SevenNet-l3i5 (machine-learned potential) predicts that a neutral Mn vacancy (V_Mn) in TiMnTe4 (space group #164) (pure-element reservoirs, 24-atom supercell) (remark: doubtful: it includes the strain energy of another functional's geometry) has a ΔEf of 1.38 eV.